bcc W Σ5 (210)[001] symmetrical tilt grain boundary with P impurity, lowest-energy site, one solute atom per 0.90 nm² | r²SCAN | shortest P-W distance from the solute: 2.47 Å | Bader charge of the P solute: -1.30 e | Voronoi volume of the P solute: 12.9 Å³